DFT results

Task: estimate the transition-state theory on HSE06-D3(BJ)//r2SCAN+rVV10 result for the reaction OctSH → C8H17S* + H* (by S-H scission; OctSH = 1-octanethiol) on OH-terminated amorphous HfO₂ (6.7 OH nm⁻²) (10 Pa gas pressure, 2.39 nm² cell) (remark: r2SCAN+rVV10 missed its lab check on sticking probabilities; one patch of a glass that a learned potential made; with estimated vibrations).
Answer: log10 of the rate constant of the reaction from the adsorbed state in s⁻¹ (250 °C) 9.1

Q: What does transition-state theory on r2SCAN+rVV10 give for the reaction MoCp2H2 → MoH(C5H5)2* + H* (MoCp2H2 = bis(cyclopentadienyl)dihydridomolybdenum) on amorphous MoO₃ with an OH density of 4.1 nm⁻², as a model of native Mo oxide (10 Pa gas pressure, 1.46 nm² cell) (remark: this method missed its lab check on sticking probabilities; one patch of a glass that a learned potential made; the path was followed in a higher electronic state; the product can fall back, so it assumes a further step that takes 1 s)?
A: The log10 of the net rate per site in s⁻¹, ignoring competing reactions (150 °C) is -14.2, the log10 of the net rate per site in s⁻¹, ignoring competing reactions (250 °C) is -11.5, the log10 of the net rate per site in s⁻¹, ignoring competing reactions (350 °C) is -9.7 and the log10 of the net rate per site in s⁻¹, ignoring competing reactions (450 °C) is -9.5.

Task: estimate the transition-state theory on ωB97M-V//r2SCAN+rVV10 result for the reaction O-H* + Ru(tmm)(CO)3 → O-Ru(CO)3(tmm·H)* (Ru(tmm)(CO)3 = tricarbonyl(trimethylenemethane)ruthenium) at a full inhibitor layer of phenol (bound by phenol + OH* → C6H5O* + H2O; 4.1 per nm²), less one molecule per cell, on OH-terminated amorphous SiO₂ (4.1 OH nm⁻²) (10 Pa gas pressure, 1.45 nm² cell) (remark: not checked against measurements; from a constrained structure, not a true saddle; one patch of a glass that a learned potential made; the slab has a lower form; with estimated vibrations).
Answer: log10 of the rate constant of the reaction from the adsorbed state in s⁻¹ (250 °C) -3.1

Task: estimate the transition-state theory on optB88-vdW//r2SCAN+rVV10 result for the reaction C3H8ClSi* + H2O → SiMe3Cl + OH* at a full inhibitor layer of chlorotrimethylsilane (bound by SiMe3Cl → SiC3H8Cl* + ½ H2; 2.5 per nm²) on bare Ru(0001) surface (10 Pa gas pressure, 1.57 nm² cell) (remark: r2SCAN+rVV10 missed its lab check on layers' densities and losses; a barrierless path may exist; a higher saddle may lie on the way; other bonds change too; some of the layer's molecules broke further as it was packed).
Answer: log10 of the reverse rate constant in s⁻¹ (250 °C) 2.5 and log10 of the reaction probability per collision (250 °C) -3.6

Q: What does transition-state theory on rev-vdW-DF2//r2SCAN+rVV10 give for the reaction HfCp(NMe2)3 → Hf(C5H5)(NMe2)2* + NMe2* (HfCp(NMe2)3 = (cyclopentadienyl)tris(dimethylamido)hafnium) at a full inhibitor layer of isopropanol (bound by iPrOH → C3H7O* + ½ H2; 3.4 per nm²) on bare Cu(111) surface (10 Pa gas pressure, 1.48 nm² cell) (remark: not checked against measurements; the inhibitors move aside, over an unknown barrier; with estimated vibrations)?
A: The log10 of the rate constant of the reaction from the adsorbed state in s⁻¹ (250 °C) is -13.7.

Task: estimate the transition-state theory on rev-vdW-DF2//r2SCAN+rVV10 result for the reaction F* + HfCp(NMe2)3 → NMe2* + Hf(C5H5)F(NMe2)2 (HfCp(NMe2)3 = (cyclopentadienyl)tris(dimethylamido)hafnium) on TiN(111) surface with 1 ML of F at the lattice positions of the next N layer (10 Pa gas pressure, 0.93 nm² cell) (remark: this method missed its lab check on sticking probabilities; a lower path may exist; a structure isn't fully relaxed; crowded by its periodic images).
Answer: log10 of the net rate per site in s⁻¹, ignoring competing reactions (150 °C) -31.3, log10 of the net rate per site in s⁻¹, ignoring competing reactions (250 °C) -26.4, log10 of the net rate per site in s⁻¹, ignoring competing reactions (350 °C) -23.1 and log10 of the net rate per site in s⁻¹, ignoring competing reactions (450 °C) -20.7

Task: estimate the transition-state theory on r2SCAN+rVV10 result for MoCl5 adsorbed on a full inhibitor layer of phenol (bound by phenol → C6H5O* + ½ H2; 2.7 per nm²) on bare W(110) surface (10 Pa gas pressure, 1.48 nm² cell) (remark: not checked against measurements; with estimated vibrations).
Answer: log10 of the equilibrium fractional coverage by the intact molecule, ignoring reactions (400 °C) 0.0

Q: What does transition-state theory on r2SCAN+rVV10 give for the reaction Al(iBu)3 → Al(iBu)2* + iBu* (Al(iBu)3 = triisobutylaluminium) at a full inhibitor layer of butanethiol (bound by BuSH → C4H9S* + ½ H2; 5.9 per nm²) on bare Mo(110) surface (10 Pa gas pressure, 1.54 nm² cell) (remark: not checked against measurements; a surface atom is drawn up, over an unknown barrier; from a constrained structure, not a true saddle; its electronic state is in doubt; the final products' energy is unknown; the inhibitors move aside, over an unknown barrier; with estimated vibrations)?
A: The log10 of the net rate per site in s⁻¹, ignoring competing reactions (150 °C) is -94.6, the log10 of the net rate per site in s⁻¹, ignoring competing reactions (250 °C) is -77.2 and the log10 of the net rate per site in s⁻¹, ignoring competing reactions (350 °C) is -65.4.